Computed values

r²SCAN gives copper hopping between interstitial positions in tantalum nitride (P-6m2) a Bader charge on Cu at the saddle point of 0.01 e, a transition-state copper magnetic moment of 0.0 μB, a relaxation volume at the saddle point of 22.4 Å^3, a minimum Cu-N distance at the transition state of 1.83 Å and a minimum Cu-Ta distance at the transition state of 2.30 Å.